{"compound": "Ag₄Mg₅Pd(101) surface", "space_group": "P4/mmm", "system": "12.7 Å slab", "method": "r2SCAN+SOC", "N(E) within ~0.2 eV of EF [states/eV per atom]": 0.319}
{"compound": "AuBa₂IO₂(112̄0) surface", "space_group": "R3̄m", "system": "6.5 Å slab", "method": "HSE", "calculated energy band gap [eV]": 2.92}